Crystal  Space group  Functional  Remark  Result
LaPdGeP  P4/nmm  HSE06  -  density of states within about 0.2 eV of the Fermi level 0.344 states/eV per atom
HfTiB4  Pmmm  optB88-vdW  doubtful: it includes the strain energy of another functional's geometry  formation energy -1.03 eV per atom